Calculated properties

Formula, Symmetry, Case, Method, Remark, Result
Mg2CdO3, P-3m1, "N substituting for O (next to 3 Cd and 3 Mg), 1 in 12", HSE06, doubtful, calculated largest energy gap near the Fermi level 1.710 eV; total spin magnetic moment of the cell 1 μB; largest atomic spin magnetic moment 0.663 μB
(0 1 0) orthorhombic ordered Sn0.5Si0.5O2 surface, "Cmmm, orthorhombic", 16.1 Å film, TPSS, -, E_vac − E_CBM 5.51 eV